First-principles data

## corundum (Al2O3), C–Si complex (C_Al–Si_Al), most stable geometry for each charge state
r²SCAN results
remark: not checked against measurements
lowest principal value of the elastic dipole (positive if it expands the crystal) (charge 0): -7.9 eV
middle principal value of the elastic dipole (positive if it expands the crystal) (charge 0): -7.9 eV
highest principal value of the elastic dipole (positive if it expands the crystal) (charge 0): 0.7 eV

## wurtzite GaN (space group P63mc), Ca on Ga's site next to Zn on Ga's site, in its lowest form at each charge
DD-r2SCAN results
remark: not checked against measurements
lowest principal value of the elastic dipole (positive if it expands the crystal) (charge -1, Fermi level at the valence band top): 14.2 eV
middle principal value of the elastic dipole (positive if it expands the crystal) (charge -1, Fermi level at the valence band top): 17.2 eV
highest principal value of the elastic dipole (positive if it expands the crystal) (charge -1, Fermi level at the valence band top): 17.6 eV

## monoclinic HfO2 (space group P21/c), In on Hf's site next to a vacancy of O, in its lowest form at each charge
HSE06 results
remark: not checked against measurements
lowest principal value of the elastic dipole (positive if it expands the crystal) (charge +1, Fermi level at the valence band top): -2.0 eV
middle principal value of the elastic dipole (positive if it expands the crystal) (charge +1, Fermi level at the valence band top): 3.5 eV
highest principal value of the elastic dipole (positive if it expands the crystal) (charge +1, Fermi level at the valence band top): 5.3 eV

## 4H-SiC (space group P63mc, hexagonal), C–Cl complex (C_Si–Cl_C), most stable geometry for each charge state
DD-r2SCAN results
remark: not checked against measurements
lowest principal value of the elastic dipole (positive if it expands the crystal) (charge +3, Fermi level at the valence band top): -10.8 eV
middle principal value of the elastic dipole (positive if it expands the crystal) (charge +3, Fermi level at the valence band top): 3.2 eV
highest principal value of the elastic dipole (positive if it expands the crystal) (charge +3, Fermi level at the valence band top): 16.0 eV

## hafnium zirconium oxide HfZrO4 (space group Pc, monoclinic), Al–Ti complex (Al_Zr–Ti_Hf), chemically ordered alloy, most stable configuration at every charge state
r²SCAN results
remark: not checked against measurements
lowest principal value of the elastic dipole (positive if it expands the crystal) (charge -1, Fermi level at the valence band top): -15.1 eV
middle principal value of the elastic dipole (positive if it expands the crystal) (charge -1, Fermi level at the valence band top): -5.8 eV
highest principal value of the elastic dipole (positive if it expands the crystal) (charge -1, Fermi level at the valence band top): 0.5 eV